molybdenum disilicide (space group I4/mmm), sulfur trapped by the silicon vacancy by RPBE on rescaled r2SCAN geometries (remark: not checked against measurements) → log10 of the vacancies per host atom needed to trap half of the S (100 °C) -90.0, log10 of the vacancies per host atom needed to trap half of the S (400 °C) -49.9, log10 of the vacancies per host atom needed to trap half of the S (800 °C) -31.2